compound & functional & remark & electron injection barrier [eV] & hole injection barrier [eV] \\
\hline
P4/mbm Hf$_3$Si$_2$(110)/I$\bar{4}$2d AgAlSe$_2$(101) interface & r²SCAN+rVV10 with HSE06 band edges & this method failed a lab check: a barrier's change between two metals on one substrate & 0.206 & 2.11 \\